DFT results

## tetragonal F1 Mn1 Ra1 Sb1 (space group P4/nmm)
GGA-PBEsol results
remark: not the ground state; without LO-TO splitting
highest Γ-point phonon frequency: 225 1/cm